| Compound | Symmetry | Method | Result |
|---|---|---|---|
| Zn2FeAl3O8 | R-3m, no. 166 | r2SCAN+U | C11 354 GPa; C12 127 GPa; C13 118 GPa; C33 398 GPa; C44 86.6 GPa; C14 32.1 GPa |
| Ag2Cl13 | P-1, no. 2 | r2SCAN+rVV10 | incompressibility 13 GPa |